Computed values

PBEsol run on KFe₂S₃ (Cmcm, orthorhombic) (remark: doubtful) finished: density of states within about 0.4 eV of the Fermi level = 0.601 states/eV per atom
PBEsol run on ScHf2C3 (P-3m1), (10-10) surface, 11.3 Å film finished: density of states within about 0.2 eV of the Fermi level = 0.371 states/eV per atom
PBEsol run on HfTa2NbC4 (C2/m) finished: bulk modulus = 314 GPa
r2SCAN run on Mg₂STe (P3m1, trigonal), neutral native tellurium interstitial, 32 atoms per supercell finished: theoretical widest gap near the Fermi level = 1.946 eV, theoretical gap between filled and empty levels = 1.946 eV
r2SCAN run on CSi₃ (P3m1, trigonal) finished: energy of formation = 0.28 eV per atom
LDA run on CsCl-type LiAg (Pm-3m), (110) surface, 6.7 Å film (remark: doubtful: it includes the strain energy of another functional's geometry) finished: surface energy = 0.82 J/m²
r2SCAN run on La₂FeCoSi₂ (P-4m2, tetragonal), gallium substitutional on silicon, on 1 of 8 sublattice sites finished: density of states within about 0.4 eV of the Fermi level = 0.567 states/eV per atom
LDA run on La₃LuN₄ (Pm-3m, cubic) finished: density = 8.102 g/cm³, mean distance to the nearest neighbour = 2.551 Å, lattice constant a = 5.101 Å, mean distance from Lu to its 6 nearest neighbours = 2.551 Å, mean distance from La to its 6 nearest neighbours = 2.551 Å
PBE+D3(BJ) run on VS₂ (P6₃/mmc, hexagonal), atomically thin sheet, 2 monolayers finished: net moment = 0.29 μB per atom
MS2 run on cubic GaN, (110) slab, d_slab = 6.4 Å (remark: doubtful: it includes the strain energy of another functional's geometry) finished: surface energy = 2.06 J/m²
PBEsol run on fluorite-type Al2Cu (Fm-3m), (110) surface, 6.1 Å film finished: surface energy = 1.46 J/m²
PBE run on MoS₂, neutral molybdenum-on-sulfur antisite defect in a sheet, 36 atoms per supercell finished: height between the outermost atoms = 3.539 Å, mean outward shift of the defect site's first shell of neighbours = 0.035 Å, largest shift of a host atom = 0.122 Å
PBE run on pilsenite (Bi₄Te₃) finished: lattice constant a = 4.509 Å, lattice constant c = 42.93 Å, density = 8.032 g/cm³, mean distance to the nearest neighbour = 3.130 Å, shortest distance between two atoms = 3.088 Å [measured: a = 4.446, c = 41.94 Å (pilsenite, X-ray diffraction), density = 8.45 g/cm³ (pilsenite)]
optB88-vdW run on SrPd₂Ge₂ (I4/mmm, tetragonal), (100) slab, d_slab = 8.7 Å (remark: doubtful: it includes the strain energy of another functional's geometry) finished: surface energy = 0.99 J/m²
rSCAN run on HfO₂ (Pca2₁, orthorhombic), (100) slab, d_slab = 5.2 Å finished: electron affinity = 3.21 eV [measured: HfO2 (phase not stated): electron affinity = 2.5 eV]
PBEsol run on Si2N2O (Cmc21), Ga substituting for Si, 1 in 12 finished: substitution energy = 4.21 eV